a mean-field microkinetic model on rev-vdW-DF2 (worse than guessing on published processes) gives thermal ALD of Ir on Ir(111) from Ir(EtCp)(chd), then O2 (doses: 10 Pa for 2 s then 100 Pa for 10 s, with 5 s purges, chd: 1,3-cyclohexadiene) (remark: this model missed its lab check; the model has no sink for the precursor's carbon, so any that stays limits growth; no growth of Ir, with solid C favoured; that may be false, as this functional puts deposition too far uphill) a net per-cycle Ir growth at 100 °C of 0.00 atoms/nm².